1. pristine TiN(100), reaction MoO2Cl2 → MoO2Cl2* (between the inhibitors) at a full inhibitor layer of butanoic acid (bound by nPrCOOH → C4H7O2* + ½ H2; 5.6 per nm²), less one molecule per cell,, 1.78 nm² cell, gas at 10 Pa: transition-state theory on optB88-vdW//r2SCAN+rVV10 (remark: not checked against measurements; from a constrained structure, not a true saddle; the adsorbed precursor is ionized, so this holds only at about one per cell; the top may be a constrained point on the way into the layer; with estimated vibrations) Arrhenius activation energy of the reaction from the adsorbed state (400 °C) 0.23 eV, log10 of the rate constant of the reaction from the adsorbed state in s⁻¹ (400 °C) 10.5, log10 of the forward rate per site in s⁻¹, ignoring the reverse reaction (400 °C) 3.2
2. OH-terminated amorphous HfO2 (6.7 OH nm⁻²), reaction Hf(NMe2)4 → HfC8H24N4(H)* (in which the surface's O-H bond parts, with what it took from the surface in brackets; Hf(NMe2)4 = tetrakis(dimethylamido)hafnium) at a full inhibitor layer of 1-hexyne (bound by BuCCH + OH* → C6H9* + H2O; 5.0 per nm²), 1.19 nm² cell, gas at 10 Pa: transition-state theory on ωB97M-V//r2SCAN+rVV10 (remark: not checked against measurements; a higher saddle may lie on the way; an unconfirmed saddle; one patch of a glass that a learned potential made; the inhibitors move aside, over an unknown barrier; with estimated vibrations) Arrhenius activation energy of the reaction from the adsorbed state (250 °C) 2.45 eV, log10 of the rate constant of the reaction from the adsorbed state in s⁻¹ (250 °C) -13.7, log10 of the forward rate per site in s⁻¹, ignoring the reverse reaction (250 °C) -23.7